Calculated properties

[r2SCAN+rVV10] AgCs2TeBr6 (space group I4/mmm, tetragonal): D_calc = 4.61 g cm⁻³, decomposition energy (negative if stable) = 64 meV atom⁻¹, cohesive energy = 2.69 eV/atom, density of states at the Fermi level = 0.12 per eV per atom